Calculated properties

compound, system, theory, remark, mean absolute nuclear quadrupole coupling constant C_Q of indium-115 across 35 sites where that atom is indium [MHz], minimum magnitude of the ¹¹⁵In quadrupolar coupling constant C_Q over 35 In sites [MHz], upper end of the range of ¹¹⁵In C_Q magnitudes at 35 indium sites [MHz], 1σ variation over 35 In sites in the unsigned ¹¹⁵In NMR quadrupolar coupling C_Q [MHz], "absolute value of C_Q(¹¹⁵In), averaged over the 20 sites with 3-fold oxygen coordination [MHz]", "absolute value of C_Q(¹¹⁵In), averaged over the 13 sites with 4-fold oxygen coordination [MHz]"
low-density amorphous structure of InGaZnO₄ at 5.24 grams per cubic centimetre, metal with a share of the trapped electrons at interstitial H (charge -1; with two electrons trapped on metals), LAK on r²SCAN geometries, "such values missed their lab check, which had only other elements; a learned potential made the glass; some sites may ionize in a larger cell; some sites aren't minima in HSE06; most sites include a lasting rearrangement of the glass; most sites are probably less stable than at charge +1", 309, 103, 473, 90, 325, 286